Compound  Case  Functional  Remark  Arrhenius Ea for molecular desorption at 250 °C [eV]  log10 of the rate constant for non-dissociative desorption in s⁻¹ at 150 °C  log10 of the rate constant for non-dissociative desorption in s⁻¹ at 250 °C  log10 of the rate constant for non-dissociative desorption in s⁻¹ at 350 °C
a-SiO2 with a surface OH coverage of 4.1 per nm²  (cyclopentadienyl)tris(dimethylamido)hafnium adsorbed on a full inhibitor layer of 1,2,4-triazole (bound by triazole + OH* → C2H2N3* + H2O; 3.4 per nm²), less one molecule per cell,, cell footprint 1.45 nm²  transition-state theory on ωB97M-V//r2SCAN+rVV10  not checked against measurements; one patch of a glass that a learned potential made; the slab has a lower form; with estimated vibrations  0.93  8.0  10.2  11.6